DFT results

Ti₂PbBiO₆ (R3)
functional: GGA-PBE
remark: doubtful: it includes the strain energy of another functional's geometry
formation energy from the elements: -2.14 eV per atom

corundum-type lutetium sulfide
functional: MACE-MPA-0+D3(BJ) (machine-learned potential)
formation energy from the elements: -2.21 eV per atom

WC-type niobium nitride
functional: r²SCAN
formation energy from the elements: -1.33 eV per atom
experiment: NbN (phase not stated): formation enthalpy = -59 kcal/mol (298 K)

ZnIn2Se4 (I-4)
functional: GGA-PBEsol
remark: doubtful: it includes the strain energy of another functional's geometry
formation energy from the elements: -0.55 eV per atom